First-principles data

Q: What does r2SCAN with semicore states give for a Zn atom (bonded to 4 O at 1.92 to 2.11 Å) in reduced-density amorphous InGaZnO<sub>4</sub> (ρ = 5.24 g cm⁻³) (pristine, quenched model 4) (remark: such values missed their lab check; a learned potential made the glass)?
A: The ⁶⁷Zn NMR quadrupolar coupling parameter C_Q is -18.6 MHz.